{"compound": "K₂MnCl₂F₄(101) surface", "space_group": "I4/mmm", "method": "HSE06, as a correction to r²SCAN+U+rVV10", "HSE06 ionization potential [eV]": 8.21, "HSE06 electron affinity of the most stable surface [eV]": 4.83}